Calculated properties

RPBE on rescaled PBEsol geometries predicts that adsorbed atomic S on the (111) surface of Ni (space group Fm-3m) (unreconstructed (557) vicinal, 12.0 Å wide terraces separated by A steps (close-packed, square microfacets), S in mid-terrace fcc hollows with 3 bonds to terrace Ni, S–S spacing 7.3 Å parallel to the steps) has a μ(S) of 0.1 Bohr magnetons.